Calculations on scandium indium gallium nitride (Sc₉In₂GaN₃) (P3̄m1, No. 164) (on the lattice of Ti9In2GaN3) with LAK yield an average DOS within approximately ±0.4 eV of the Fermi level of 0.362 states/eV per atom.